Calculated properties

[rev-vdW-DF2] CdSnO2 (Pmn21), -0.75% uniaxial strain along [010]: calculated smallest direct gap = 0.417 eV
[HSE06] VNbTaO6 (P42nm), no spin: calculated band gap = 0.00 eV
[r2SCAN] SrLa2SnO6 (R3), +2% biaxial strain in the (0001) plane, other dimensions held: mean electron effective mass = 0.54 m_e
[r2SCAN+D3(BJ)] CH6BF4N3 (R3m) (remark: without LO-TO splitting): highest zone-center phonon frequency = 3633 cm-1
[PBEsol] Li4OBr2 (I4/mmm), -1% biaxial strain in the (110) plane: volume = 14.4 Å³/atom
[HSE06] ordered RuPSe0.5S0.5 (P-1), P-1 order with 36% unlike pairs: calculated band gap = 1.10 eV
[PBEsol+SOC] ScGaBr6 (Fm-3m): mean electron effective mass = 0.20 m_e
[LDA+SOC] Na2CaBr4 (I4/mmm): calculated smallest direct gap = 2.860 eV